First-principles data

Compound, Space group, Theory, Film's extinction coefficient k at 365 nm, Film's refractive index n at 365 nm
GeSi13Ta3W4, No. 107, "r2SCAN+rVV10, with independent particles", 2.49, 3.99
higher manganese silicide Mn4Si7, -, "r2SCAN with the gap of HSE06, with independent particles", 1.40, 3.84